VRu2Ga (Fm-3m), neutral Ru-on-Ga antisite, 32-atom cell
functional: r2SCAN+SOC
density of states N(E) averaged over approximately E_F ± 0.4 eV: 0.348 states/eV per atom